Simulation summary

Calculations on K2AuAs (Cmcm, #63) with PET-MAD-S 1.6 (machine-learned potential) yield a formation energy of -0.63 eV per atom.

With LDA, we obtain for CdPbF6 (R-3) (remark: doubtful: it includes the strain energy of another functional's geometry) a formation energy of -2.19 eV per atom.

With rev-vdW-DF2, we obtain for CdSnSSe (P-6m2, #187) a formation energy of -0.50 eV per atom.

With PET-MAD-S 1.6 (machine-learned potential), we obtain for Ca2HgF6 (Immm) a formation energy of -3.39 eV per atom.

Calculations on Ge4Si3C (P3m1, #156) with OFR2 yield a formation energy of 0.31 eV per atom.

With LDA, we obtain for Ti3VC2Ga2 (P3m1) a formation energy of -0.78 eV per atom.

With r²SCAN, we obtain for CaTiO3 (R-3) a formation energy of -3.43 eV per atom. In experiments on CaTiO3 (perovskite, Pnma), the formation enthalpy is -397 kcal/mol (298 K).

Calculations on Ti2AlC (R3m) with WC (remark: doubtful: it includes the strain energy of another functional's geometry) yield a formation energy of -0.77 eV per atom.

With optB88-vdW, we obtain for WCo2B4 (Immm) a formation energy of -0.31 eV per atom.

With r²SCAN, we obtain for SrMgZn2 (R-3m, #166) a formation energy of -0.17 eV per atom.

Calculations on ScZn2 (P-3m1, #164) with r²SCAN+SOC yield a formation energy of -0.33 eV per atom.

Calculations on YZn4Ag (F-43m) with WC yield a formation energy of -0.21 eV per atom.